First-principles data

Calculations on Si₅C (P3m1) (-0.8% biaxial strain in the (0001) plane) with Tersoff (force field) yield a minimum optical phonon frequency ω_min at the Γ point (imaginary modes negative) of 125.4 cm^-1.
With HSE06+D3, we obtain for Sr₂TeI₂ (P3̄m1) (-1% biaxial strain in the (0001) plane) a lattice parameter a of 4.709 Å, a c-axis length of 11.11 Å, a density of 4.332 g/cm³, a mean nearest-neighbour distance of 3.283 Å, a shortest Sr nearest-neighbour distance of 3.269 Å and a longest Sr–neighbour distance in the first coordination sphere of 3.340 Å.